formula, space group, system, method, result
orthorhombic Cd₂SSe, "Pmmn, #59", "(100) surface, d_slab = 5.8 Å", PBEsol, surface energy 0.76 J/m²
tetragonal AgCa₂, "I4/mcm, #140", "neutral Ca monovacancy (VCa), supercell of 24 atoms, under silver-rich conditions", MACE-MPA-0 (machine-learned potential), defect formation energy 0.89 eV
cubic PbCo₈Mn₄Sb₃, "Pm3̄m, #221", -, PBEsol, density of states within about 0.4 eV of the Fermi level 0.586 states/eV per atom; spin polarisation near the Fermi level -17.02 %; largest spin moment on one atom 3.398 μB; energy of mixing from MnCo2Pb and MnCo2Sb in the Fm-3m structure -12.42 meV/atom
orthorhombic Nb₃CAs, "Cmcm, #63", -, PBEsol, energy of formation -0.68 eV per atom
orthorhombic SnAu₂Ba₂, "Immm, #71", "(010) surface, d_slab = 12.8 Å", PBEsol, surface energy 0.57 J/m²
SnSiO4, C2221, -, AM05, mean electron mass 0.57 electron masses
tetragonal Al₄Au₃Sr₂Sb, "P4̄m2, #115", -, r2SCAN, density of states within about 0.4 eV of the Fermi level 0.404 states/eV per atom
alpha-VSr₂O₄, "I4/mmm, #139", "(100) surface, d_slab = 5.7 Å", r2SCAN, net moment 0.14 μB per atom